Simulation summary

With DFT-r2SCAN, we obtain for tetragonal Cu2CdSiS4 (I-42m, No. 121) an incompressibility of 82 GPa. With r2SCAN+rVV10, we obtain for orthorhombic Ag3TiTe4 (Cmmm, No. 65) an incompressibility of 65 GPa. Calculations on 2H delafossite silver aluminate with r2SCAN+U yield an incompressibility of 175 GPa. Calculations on monoclinic KSeO2F (potassium fluoroselenite) (P2_1/m, No. 11) with r2SCAN+rVV10 yield an incompressibility of 24 GPa. Calculations on hexagonal InAlSe3 (P6_1, No. 169) with r2SCAN+rVV10 yield an incompressibility of 33 GPa. With r2SCAN+rVV10, we obtain for orthorhombic Pr3BiTe2 (Cmmm, No. 65) an incompressibility of 61 GPa. Calculations on orthorhombic Sr6PdAu2 (Pnnm, No. 58) with DFT-r2SCAN yield an incompressibility of 22 GPa. With DFT-r2SCAN, we obtain for BaSiO3 (P21/c) an incompressibility of 74 GPa. With DFT-r2SCAN, we obtain for orthorhombic Y3Ge7 (Cmmm, No. 65) an incompressibility of 79 GPa. Calculations on hexagonal Zr3Nb2Si3 (P6_3/mcm, No. 193) with DFT-r2SCAN yield an incompressibility of 155 GPa. With r2SCAN+rVV10, we obtain for orthorhombic SrPrCuSe3 (Pnma, No. 62) an incompressibility of 51 GPa. Calculations on Pd5GaAs (P4/mmm) with DFT-r2SCAN yield an incompressibility of 169 GPa. As measured, CoFe2O4 (Fd-3m) has a bulk modulus of 179.4 GPa (inverse spinel, 298 K, reciprocal of measured compressibility). Calculations on spinel cobalt ferrite (Fd-3m, No. 227) with DFT-r2SCAN yield an incompressibility of 178 GPa. Calculations on CuZn2AlTe4 (I-4) with DFT-r2SCAN yield an incompressibility of 53 GPa. With DFT-r2SCAN, we obtain for Ti2NbAl5 (I4/mmm) an incompressibility of 127 GPa. Calculations on monoclinic LiNi2H3P4O14 (Cc, No. 9) with r2SCAN+U yield an incompressibility of 65 GPa.